According to r2SCANh, orthorhombic SnZnN2 [Pna2_1] has a calculated band gap of 1.23 eV.
According to r2SCAN, rhombohedral InScTe3 [R3m] has a density of 5.29 g/cm³, an energy above competing phases of 11 meV/atom and a cohesive energy of 3.59 eV/atom.
According to r2SCAN+rVV10, the (110) surface of Gd3AlO [Pm-3m] has a work function of 2.83 eV.
According to r2SCAN, hexagonal AlV2B6 [P6/mmm] has a volume of 8.0 Å³ per atom.
According to r2SCAN, orthorhombic InFe2Sc6 [Immm] has a bulk modulus of 67 GPa.
At the r2SCAN level, trigonal Hf4Zn4LiN8 [P3m1] (spin polarization neglected) shows a volume of 11.6 Å³ per atom.
According to r2SCAN, trigonal Cr3TiGe2C2 [P3m1] has a density of 6.30 g/cm³, an energy above competing phases of 15 meV/atom, a cohesive energy of 5.02 eV/atom and a states at Fermi level of 0.50 per eV per atom.
At the HSE06 level, orthorhombic SrTl2O4 [Pnma] shows a calculated band gap of 1.19 eV.
According to r2SCAN, orthorhombic Ga2PdEr [Cmcm] has a density of 9.57 g/cm³, an energy above competing phases of -35 meV/atom and a states at Fermi level of 0.36 per eV per atom.
According to r2SCAN, delafossite CuNdO2 (remark: 4f moments left out) has a magnetic moment of 0.00 μB per atom.
According to r2SCAN, Zr6P2N [C2/m] has a formation energy of -1.25 eV per atom.
At the G0W0@r2SCAN level, orthorhombic CrOF [Pmmn] (start: r²SCAN) shows a band gap by G0W0 from r2SCAN of 3.75 eV, a least direct gap within one spin by G0W0 from r2SCAN of 3.75 eV, a splitting of the conduction edge between the spins by G0W0 from r2SCAN of 0.00 eV and a splitting of the valence edge between the spins by G0W0 from r2SCAN of 0.00 eV.